Relaxed structures from a DFT study of an ordered monolayer of the phosphonic acid C4H11O3P (R-PO(OH)2 → RPO3H* + H*, R = butyl, H* on a surface anion) on bare tetragonal SrTiO3(001), TiO2-ended

They can include metastable forms, forms that only their symmetry keeps from distorting, and reference structures, such as a clean host or a free molecule. Many lattices were held, and may come from another functional. Learned potentials proposed many of the starting structures, and made any amorphous part.

A slab (12 C, 33 H, 41 O, 3 P, 8 Sr and 12 Ti atoms), relaxed in rev-vdW-DF2 with the first 20 atoms held:
109
Lattice="5.5023 0 0 0 11.0046 0 0 0 36" pbc="T T F"
O 1.368 1.44 1.019
O 4.113 1.425 1.011
O 1.376 4.192 1.007
O 4.133 4.176 1
O 1.368 6.943 1.019
O 4.113 6.927 1.011
O 1.376 9.694 1.007
O 4.133 9.678 1
Ti 2.747 2.672 1.094
Ti 5.495 5.42 1.092
Ti 2.747 8.175 1.094
Ti 5.495 10.922 1.092
Sr 5.501 2.709 2.84
Sr 2.739 5.46 2.839
Sr 5.501 8.211 2.84
Sr 2.739 10.963 2.839
O 5.492 0.015 2.94
O 2.755 2.787 2.94
O 5.492 5.518 2.94
O 2.755 8.289 2.94
O 1.319 1.457 4.821
O 1.311 6.94 4.829
O 4.07 1.337 4.889
Ti 2.716 2.715 4.931
O 1.433 4.202 4.945
Ti 5.485 5.494 4.941
O 4.08 6.827 4.86
Ti 2.72 8.213 4.922
O 1.438 9.688 4.942
O 4.181 4.086 5.001
O 4.175 9.593 5.001
Ti 5.478 10.989 4.951
Sr 2.682 0.063 6.829
Sr 5.466 2.738 6.83
Sr 2.732 5.46 6.83
Sr 5.474 8.244 6.814
O 0.124 0.17 6.859
O 2.686 2.634 6.908
O 0.052 5.633 6.93
O 2.725 8.032 6.857
O 4.042 9.736 8.384
O 1.297 3.945 8.686
O 4.048 4.24 8.709
O 1.265 9.448 8.659
O 4.27 1.488 8.764
Ti 2.71 8.416 8.753
Ti 5.337 11.001 8.845
Ti 2.759 2.783 8.901
Ti 0.014 5.316 8.892
O 1.88 6.586 9.002
O 4.598 7.117 8.955
O 1.582 1.103 9.109
H 2.403 6.161 9.735
H 4.889 7.541 9.796
H 1.991 0.663 9.955
O 3.147 8.696 10.675
O 4.95 10.583 10.765
O 2.753 2.884 10.862
O 0.142 5.438 10.865
O 2.512 0.061 11.301
H 1.568 8.267 11.299
P 3.606 10.025 11.373
H 4.947 1.275 11.54
O 2.535 5.986 11.613
O 0.744 7.785 11.609
P 1.046 6.225 11.833
O 4.899 2.12 12.073
P 3.479 2.814 12.202
H 3.273 5.016 12.232
O 3.792 4.225 12.759
H 4.135 8.43 13.052
C 3.932 9.514 13.086
H 2.331 0.984 13.199
H 0.519 9.976 13.353
C 2.529 2.017 13.509
H 1.547 2.525 13.525
C 0.578 5.922 13.545
H 2.97 9.645 13.617
H 4.961 0.328 13.709
H 0.591 4.831 13.71
H 5.03 6.238 13.666
C 5.057 10.241 13.823
H 1.503 7.735 14.304
H 2.539 6.306 14.389
C 1.499 6.653 14.53
H 4.339 2.21 14.734
C 3.245 2.12 14.875
H 2.887 4.219 15.183
C 5.073 9.895 15.313
H 3.094 1.176 15.425
H 5.177 8.803 15.436
C 2.765 3.278 15.744
H 1.67 10.35 15.668
H 4.093 10.154 15.756
H 1.68 3.156 15.93
H 0.57 0.707 15.985
C 1.089 6.439 15.989
C 0.68 10.617 16.073
H 1 5.357 16.19
H 0.079 6.859 16.154
H 3.085 6.618 16.842
H 2.186 8.15 16.786
H 4.589 3.539 16.906
C 2.085 7.067 16.963
C 3.514 3.358 17.072
H 0.677 10.362 17.145
H 3.419 2.416 17.639
H 3.133 4.172 17.708
H 1.778 6.925 18.011

A slab (12 C, 33 H, 41 O, 3 P, 8 Sr and 12 Ti atoms), relaxed in rev-vdW-DF2 with the first 20 atoms held:
109
Lattice="5.5023 0 0 0 11.0046 0 0 0 36" pbc="T T F"
O 1.368 1.44 1.019
O 4.113 1.425 1.011
O 1.376 4.192 1.007
O 4.133 4.176 1
O 1.368 6.943 1.019
O 4.113 6.927 1.011
O 1.376 9.694 1.007
O 4.133 9.678 1
Ti 2.747 2.672 1.094
Ti 5.495 5.42 1.092
Ti 2.747 8.175 1.094
Ti 5.495 10.922 1.092
Sr 5.501 2.709 2.84
Sr 2.739 5.46 2.839
Sr 5.501 8.211 2.84
Sr 2.739 10.963 2.839
O 5.492 0.015 2.94
O 2.755 2.787 2.94
O 5.492 5.518 2.94
O 2.755 8.289 2.94
O 1.487 1.293 4.809
O 4.235 6.998 4.846
O 4.233 1.507 4.9
Ti 5.49 5.46 4.925
O 1.466 6.78 4.852
Ti 2.745 8.191 4.91
Ti 5.496 10.996 4.941
Ti 2.741 2.706 4.958
O 1.255 4.044 4.954
O 4.004 4.245 4.975
O 1.298 9.553 4.957
O 4.049 9.745 5
Sr 2.719 0.029 6.813
O 2.728 8.07 6.847
Sr 5.499 8.204 6.794
O 0.101 0.215 6.876
O 2.654 2.64 6.918
Sr 0.011 2.75 6.908
Sr 2.779 5.472 6.915
O 5.453 5.607 6.9
O 4.131 9.547 8.379
O 1.374 9.712 8.615
O 4.205 4.039 8.741
O 1.421 4.144 8.71
Ti 2.623 8.344 8.738
O 4.006 1.291 8.767
Ti 0.157 5.47 8.84
O 1.261 6.971 8.806
Ti 5.325 10.869 8.8
Ti 2.91 2.813 8.93
O 3.928 6.707 9.015
O 1.231 1.381 9.391
H 3.531 6.392 9.871
H 0.687 1.925 10.006
H 2.116 0.522 10.614
O 2.956 8.784 10.676
O 4.915 10.5 10.74
O 0.159 5.405 10.919
O 2.84 2.966 10.979
H 1.346 8.379 11.244
P 3.613 9.996 11.369
O 2.512 0.121 11.459
H 0.114 3.722 11.488
O 2.54 6.209 11.467
O 0.603 7.833 11.634
P 1.048 6.318 11.792
O 5.241 2.881 11.894
P 3.695 3.155 12.227
H 3.148 5.355 12.163
O 3.582 4.564 12.846
H 4.004 8.444 13.1
C 3.935 9.545 13.091
H 3.352 1.038 13.248
H 0.578 9.731 13.221
H 5.252 0.239 13.514
C 0.745 5.94 13.531
C 3.24 2.07 13.582
H 2.151 2.221 13.706
H 0.87 4.852 13.671
H 5.184 6.157 13.727
H 3.032 9.817 13.664
C 5.195 10.161 13.716
H 2.713 6.447 14.282
H 1.573 7.8 14.288
C 1.661 6.717 14.484
H 5.061 2.551 14.685
C 3.998 2.329 14.898
C 5.257 9.911 15.225
H 3.457 4.391 15.258
H 5.269 8.823 15.418
H 3.997 1.387 15.474
H 1.907 10.177 15.475
H 0.962 0.659 15.709
H 4.329 10.285 15.698
C 3.415 3.427 15.788
C 0.964 10.574 15.885
H 2.344 3.207 15.963
C 1.347 6.432 15.954
H 1.328 5.34 16.113
H 0.328 6.79 16.192
H 3.378 6.692 16.693
H 2.389 8.167 16.779
C 2.363 7.072 16.9
H 5.215 3.743 16.978
H 0.978 10.408 16.974
C 4.144 3.522 17.127
H 4.077 2.573 17.686
H 3.726 4.317 17.764
H 2.133 6.855 17.955

A slab (12 C, 33 H, 41 O, 3 P, 8 Sr and 12 Ti atoms), relaxed in rev-vdW-DF2 with the first 20 atoms held:
109
Lattice="5.5023 0 0 0 11.0046 0 0 0 36" pbc="T T F"
O 1.368 1.44 1.019
O 4.113 1.425 1.011
O 1.376 4.192 1.007
O 4.133 4.176 1
O 1.368 6.943 1.019
O 4.113 6.927 1.011
O 1.376 9.694 1.007
O 4.133 9.678 1
Ti 2.747 2.672 1.094
Ti 5.495 5.42 1.092
Ti 2.747 8.175 1.094
Ti 5.495 10.922 1.092
Sr 5.501 2.709 2.84
Sr 2.739 5.46 2.839
Sr 5.501 8.211 2.84
Sr 2.739 10.963 2.839
O 5.492 0.015 2.94
O 2.755 2.787 2.94
O 5.492 5.518 2.94
O 2.755 8.289 2.94
O 1.48 1.295 4.817
O 1.463 6.787 4.847
O 4.233 7.003 4.849
O 4.231 1.5 4.911
Ti 2.761 8.189 4.904
O 1.306 9.561 4.94
Ti 0.007 10.993 4.925
Ti 2.745 2.714 4.951
O 1.252 4.045 4.959
O 4.001 4.249 4.972
Ti 5.494 5.464 4.955
O 4.049 9.734 4.994
Sr 2.761 0.044 6.83
Sr 0.045 8.235 6.763
O 0.088 0.163 6.872
Sr 0.002 2.732 6.917
O 2.662 2.663 6.9
Sr 2.752 5.449 6.907
O 5.457 5.632 6.915
O 2.696 8.057 6.866
O 4.208 9.53 8.419
O 4.167 4.022 8.733
O 1.419 4.223 8.707
Ti 2.804 8.433 8.726
O 1.449 9.738 8.711
Ti 0.038 0.026 8.808
O 3.996 1.29 8.78
Ti 2.788 2.676 8.921
Ti 0.004 5.302 8.897
O 0.997 7.158 8.931
O 1.264 1.413 9.027
O 3.723 6.667 9.028
H 0.438 7.7 9.531
H 3.33 6.331 9.884
H 2.252 0.45 10.591
O 3.151 8.733 10.747
O 4.993 10.621 10.789
O 2.731 2.827 10.941
O 0.073 5.521 10.89
H 1.662 8.293 11.398
P 3.731 9.993 11.406
O 2.561 0.069 11.457
H 5.007 1.445 11.532
O 2.545 6.002 11.484
O 0.814 7.833 11.69
P 1.067 6.249 11.797
O 4.935 2.228 12.138
H 3.244 5.111 12.151
P 3.489 2.895 12.256
O 3.746 4.33 12.76
H 4.147 8.483 13.15
C 4.006 9.578 13.141
H 2.395 1.073 13.36
H 0.614 9.951 13.35
C 0.7 5.889 13.525
C 2.634 2.104 13.641
H 5.122 0.354 13.71
H 1.665 2.626 13.745
H 0.737 4.795 13.664
H 5.15 6.179 13.693
H 3.054 9.783 13.666
C 5.179 10.267 13.84
H 2.673 6.264 14.339
H 1.642 7.699 14.264
C 1.637 6.618 14.494
H 4.539 2.158 14.714
C 3.459 2.168 14.947
H 3.32 4.297 15.269
C 5.217 9.929 15.332
H 3.27 1.247 15.525
H 5.306 8.835 15.457
H 1.829 10.351 15.646
C 3.163 3.368 15.842
H 4.251 10.207 15.794
H 0.757 0.727 15.978
C 1.246 6.415 15.959
H 2.095 3.345 16.129
H 0.241 6.844 16.133
C 0.85 10.636 16.068
H 1.151 5.336 16.166
H 2.358 8.124 16.741
H 5.103 3.414 16.834
H 3.253 6.589 16.785
C 2.256 7.041 16.92
C 4.033 3.368 17.099
H 0.862 10.384 17.14
H 3.878 2.451 17.692
H 3.814 4.23 17.748
H 1.962 6.9 17.971

A slab (4 C, 11 H, 19 O, 1 P, 4 Sr and 6 Ti atoms), relaxed in rev-vdW-DF2 with the first 10 atoms held:
45
Lattice="5.5023 0 0 0 5.5023 0 0 0 36" pbc="T T F"
O 1.368 1.44 1.019
O 4.113 1.425 1.011
O 1.376 4.192 1.007
O 4.133 4.176 1
Ti 2.747 2.672 1.094
Ti 5.495 5.42 1.092
Sr 5.501 2.709 2.84
Sr 2.739 5.46 2.839
O 5.492 0.015 2.94
O 2.755 2.787 2.94
O 1.365 1.397 4.779
O 4.125 1.394 4.906
Ti 2.735 2.689 4.934
O 1.383 4.151 4.907
Ti 0.016 5.473 4.941
O 4.13 4.141 5.049
Sr 0.023 2.714 6.808
Sr 2.756 5.48 6.823
O 0.16 0.193 6.879
O 2.556 2.59 6.884
O 4.153 4.097 8.386
O 4.052 1.362 8.719
O 1.386 4.2 8.718
Ti 2.916 2.753 8.824
Ti 5.495 5.332 8.825
O 1.287 1.461 9.395
H 0.682 2.067 9.878
O 3.143 3.286 10.737
O 4.968 5.105 10.739
H 2.192 0.557 10.776
P 3.709 4.542 11.424
O 2.599 0.155 11.597
H 4.892 2.134 12.499
H 0.636 3.393 12.541
C 5.254 3.004 13.079
C 4.16 4.086 13.099
H 3.25 3.729 13.611
H 4.502 4.995 13.623
H 0.931 0.591 13.862
H 2.163 1.846 13.93
C 1.257 1.474 14.435
C 0.165 2.543 14.479
H 4.779 2.153 15.011
H 0.514 3.415 15.064
H 1.541 1.143 15.447

A slab (4 C, 11 H, 19 O, 1 P, 4 Sr and 6 Ti atoms), relaxed in rev-vdW-DF2 with the first 10 atoms held:
45
Lattice="5.5023 0 0 0 5.5023 0 0 0 36" pbc="T T F"
O 1.368 1.44 1.019
O 4.113 1.425 1.011
O 1.376 4.192 1.007
O 4.133 4.176 1
Ti 2.747 2.672 1.094
Ti 5.495 5.42 1.092
Sr 5.501 2.709 2.84
Sr 2.739 5.46 2.839
O 5.492 0.015 2.94
O 2.755 2.787 2.94
O 4.2 4.063 4.792
O 4.089 1.329 4.908
Ti 2.726 2.765 4.942
O 1.445 4.19 4.908
Ti 5.441 5.475 4.937
O 1.341 1.43 5.037
Sr 2.718 0.015 6.824
Sr 5.456 2.779 6.815
O 2.933 2.914 6.883
O 5.341 5.316 6.885
O 1.339 1.408 8.394
O 4.107 1.306 8.722
O 1.44 4.142 8.726
Ti 5.497 0.17 8.83
Ti 2.574 2.75 8.829
O 4.206 4.042 9.395
H 4.813 3.434 9.873
O 0.525 0.403 10.745
O 2.352 2.221 10.743
H 3.295 4.948 10.791
P 1.783 0.967 11.431
O 2.892 5.354 11.611
H 4.864 2.141 12.544
H 0.618 3.391 12.52
C 1.332 1.427 13.105
C 0.247 2.518 13.089
H 0.982 0.52 13.627
H 2.244 1.775 13.619
H 3.341 3.678 13.948
H 4.577 4.93 13.906
C 5.334 2.964 14.493
C 4.246 4.038 14.463
H 0.72 3.343 15.033
H 4.98 2.086 15.065
H 3.961 4.353 15.479

A slab (4 C, 11 H, 19 O, 1 P, 4 Sr and 6 Ti atoms), relaxed in rev-vdW-DF2 with the first 10 atoms held:
45
Lattice="5.5023 0 0 0 5.5023 0 0 0 36" pbc="T T F"
O 1.368 1.44 1.019
O 4.113 1.425 1.011
O 1.376 4.192 1.007
O 4.133 4.176 1
Ti 2.747 2.672 1.094
Ti 5.495 5.42 1.092
Sr 5.501 2.709 2.84
Sr 2.739 5.46 2.839
O 5.492 0.015 2.94
O 2.755 2.787 2.94
O 4.109 4.159 4.808
O 4.147 1.407 4.854
Ti 2.764 2.692 4.945
Ti 5.464 5.436 4.93
O 1.388 1.38 4.992
O 1.357 4.138 4.98
Sr 5.493 2.685 6.805
Sr 2.733 5.416 6.82
O 2.961 2.849 6.87
O 5.276 5.493 6.91
O 1.533 1.32 8.421
O 1.236 4.035 8.652
Ti 2.565 2.717 8.833
Ti 5.472 5.401 8.862
O 4.394 1.746 8.968
O 3.954 4.445 9.138
H 4.863 2.221 9.687
H 3.306 5.056 10.607
O 0.539 0.389 10.714
O 2.297 2.3 10.76
P 1.787 0.985 11.396
O 2.941 5.418 11.485
H 0.56 3.326 12.486
H 4.833 2.054 12.557
C 1.327 1.386 13.083
C 0.22 2.456 13.077
H 0.996 0.461 13.586
H 2.23 1.747 13.605
H 4.557 4.872 13.85
H 3.322 3.622 13.947
C 4.235 3.997 14.438
C 5.324 2.923 14.479
H 0.716 3.317 14.999
H 4.98 2.057 15.073
H 3.965 4.34 15.449

A slab (8 C, 22 H, 54 O, 2 P, 12 Sr and 18 Ti atoms), relaxed in rev-vdW-DF2 with the first 30 atoms held:
116
Lattice="-5.5023 11.0046 0 -5.5023 -5.5023 0 0 0 36" pbc="T T F"
O -4.134 -4.062 1.019
O -6.871 -1.326 1
O -4.126 -1.311 1.007
O -1.369 -1.326 1
O -6.892 1.425 1.011
O -4.134 1.44 1.019
O -1.39 1.425 1.011
O -9.629 4.192 1.007
O -6.871 4.176 1
O -4.126 4.192 1.007
O -6.892 6.927 1.011
O -4.134 6.943 1.019
Ti -5.51 -0.082 1.092
Ti -8.258 2.672 1.094
Ti -2.755 2.672 1.094
Ti -5.51 5.42 1.092
Ti -8.258 8.175 1.094
Ti -5.51 10.922 1.092
Sr -5.503 -2.794 2.84
Sr -2.763 -0.042 2.839
Sr -5.503 2.709 2.84
Sr -8.266 5.46 2.839
Sr -2.763 5.46 2.839
Sr -5.503 8.211 2.84
O -2.747 -2.715 2.94
O -5.512 0.015 2.94
O -0.01 0.015 2.94
O -8.249 2.787 2.94
O -2.747 2.787 2.94
O -5.512 5.518 2.94
O -6.811 1.484 4.818
O -1.278 1.451 4.818
O -6.793 6.97 4.818
O -6.961 -1.295 4.917
O -1.445 -1.289 4.909
Ti -0.016 -0.008 4.881
O -4.057 1.304 4.898
Ti -8.245 2.723 4.879
O -6.969 4.21 4.949
O -9.556 6.799 4.925
O -4.048 6.819 4.886
O -4.205 -1.427 5.014
Ti -5.529 -0.011 4.958
Ti -2.745 2.712 4.958
O -9.702 4.067 5.041
O -4.189 4.058 5.014
Ti -5.522 5.501 4.967
Ti -8.238 8.221 4.964
Sr -2.77 -0.016 6.833
Sr -2.766 5.481 6.832
Sr -5.508 -2.736 6.85
O -0.174 0.111 6.911
O -5.689 0.154 6.882
O -8.162 2.574 6.912
O -2.611 2.562 6.884
Sr -5.484 2.744 6.85
Sr -8.199 5.556 6.912
O -5.6 5.64 6.87
O -8.133 8.146 6.87
Sr -5.527 8.23 6.899
O -4.111 -1.387 8.424
O -4.141 4.147 8.429
O -4.243 -4.116 8.746
O -6.909 -1.413 8.74
O -4.164 1.346 8.747
Ti -8.251 2.842 8.716
O -6.871 4.015 8.736
O -9.633 4.127 8.728
Ti -10.917 5.509 8.717
O -1.39 -1.384 8.824
O -4.139 6.868 8.843
Ti -5.298 -0.098 8.856
Ti -2.852 2.957 8.859
Ti -5.471 5.596 8.921
O -6.935 6.824 8.933
Ti -8.162 8.284 8.916
O -1.396 1.265 9.494
O -6.991 1.358 9.489
H -7.591 0.678 9.869
H -2.079 0.668 9.873
H -6.083 -3.352 10.759
O -3.258 -2.397 10.768
O -5.112 -0.594 10.781
H -6.108 2.165 10.755
O -3.349 3.146 10.783
O -5.16 4.992 10.773
P -4.537 -1.859 11.446
P -4.618 3.713 11.448
O -5.631 -2.989 11.586
O -5.744 2.614 11.584
H -7.738 -0.623 12.522
H -3.369 0.526 12.512
H -2.109 -0.707 12.696
H -3.47 6.137 12.706
C -4.108 -1.419 13.132
C -3.038 -0.315 13.149
C -4.181 4.137 13.136
C -3.078 5.208 13.158
H -5.034 -1.084 13.63
H -3.846 3.209 13.632
H -3.758 -2.327 13.651
H -5.091 4.485 13.655
H -6.206 0.937 13.883
H -1.809 2.063 13.873
H -0.658 0.769 14.223
H -7.502 2.085 14.239
C -8.06 0.002 14.566
C -2.74 0.207 14.556
C -7.041 1.142 14.574
C -1.602 1.228 14.561
H -7.607 -0.916 14.984
H -3.658 0.659 14.975
H -2.485 -0.64 15.218
H -3.406 5.757 15.228
H -6.625 1.305 15.58
H -1.436 1.643 15.568

A slab (8 C, 22 H, 54 O, 2 P, 12 Sr and 18 Ti atoms), relaxed in rev-vdW-DF2 with the first 30 atoms held:
116
Lattice="-5.5023 11.0046 0 -5.5023 -5.5023 0 0 0 36" pbc="T T F"
O -4.134 -4.062 1.019
O -6.871 -1.326 1
O -4.126 -1.311 1.007
O -1.369 -1.326 1
O -6.892 1.425 1.011
O -4.134 1.44 1.019
O -1.39 1.425 1.011
O -9.629 4.192 1.007
O -6.871 4.176 1
O -4.126 4.192 1.007
O -6.892 6.927 1.011
O -4.134 6.943 1.019
Ti -5.51 -0.082 1.092
Ti -8.258 2.672 1.094
Ti -2.755 2.672 1.094
Ti -5.51 5.42 1.092
Ti -8.258 8.175 1.094
Ti -5.51 10.922 1.092
Sr -5.503 -2.794 2.84
Sr -2.763 -0.042 2.839
Sr -5.503 2.709 2.84
Sr -8.266 5.46 2.839
Sr -2.763 5.46 2.839
Sr -5.503 8.211 2.84
O -2.747 -2.715 2.94
O -5.512 0.015 2.94
O -0.01 0.015 2.94
O -8.249 2.787 2.94
O -2.747 2.787 2.94
O -5.512 5.518 2.94
O -4.254 -1.457 4.818
O -9.722 4.015 4.817
O -4.242 4.02 4.817
O -6.981 -1.27 4.918
O -1.475 -1.292 4.914
Ti -5.476 -0.015 4.877
O -4.062 1.285 4.919
Ti -8.243 2.762 4.883
O -6.981 4.206 4.935
O -9.561 6.795 4.901
O -4.039 6.79 4.898
Ti -2.747 -2.738 4.958
O -1.304 1.447 5.015
O -6.808 1.466 5.047
Ti -2.747 2.768 4.97
Ti -10.974 5.483 4.958
Ti -5.466 5.481 4.963
O -6.822 6.961 5.012
Sr -5.492 -2.749 6.846
Sr -8.236 5.542 6.842
Sr -5.497 8.261 6.831
O -2.93 -2.6 6.878
O -5.4 -0.148 6.909
Sr -2.707 0.02 6.852
Sr -5.429 2.821 6.912
O -8.429 2.864 6.911
O -2.86 2.874 6.872
O -10.856 5.327 6.885
O -5.372 5.4 6.87
Sr -2.758 5.496 6.899
O -1.379 1.404 8.438
O -6.848 6.873 8.422
O -1.397 -1.396 8.746
Ti -5.498 0.107 8.711
O -6.883 1.382 8.729
Ti -8.157 2.775 8.717
O -6.979 4.141 8.743
O -9.645 6.845 8.741
O -6.877 -1.378 8.828
O -4.114 1.278 8.76
O -4.139 6.887 8.828
Ti -5.584 -5.284 8.865
Ti -2.71 2.856 8.93
O -4.16 4.092 8.936
Ti -5.396 5.551 8.917
Ti -8.032 8.166 8.85
O -4.229 -1.409 9.423
O -9.638 4.03 9.499
H -4.817 -2.083 9.832
H -4.818 8.932 9.875
H -3.355 -0.571 10.587
O -0.57 0.423 10.797
O -2.372 2.271 10.79
H -8.828 4.919 10.761
O -6.003 5.867 10.769
O -7.849 7.678 10.775
O -3.012 -0.139 11.433
P -1.876 0.951 11.426
P -7.279 6.413 11.445
O -8.377 5.286 11.587
H -5.91 -1.858 12.174
H -6.069 8.784 12.513
H -4.839 7.525 12.723
H -4.955 -3.977 13.026
C -6.859 6.857 13.132
C -1.586 1.181 13.187
C -5.767 7.938 13.159
C -5.888 -2.034 13.265
H -3.753 -1.667 13.503
C -5.821 -3.536 13.55
H -1.535 0.158 13.598
H -2.488 1.655 13.612
H -7.784 7.217 13.614
H -6.84 -1.629 13.654
H -4.748 -0.214 13.681
H -6.536 5.946 13.663
C -4.711 -1.292 13.897
H -10.018 4.798 13.909
H -8.891 3.482 14.268
H -5.639 -3.681 14.631
C -9.831 3.956 14.595
C -5.483 8.457 14.569
H -4.712 -1.425 14.992
H -6.401 8.925 14.972
H -5.256 7.606 15.236
H -9.671 4.364 15.605
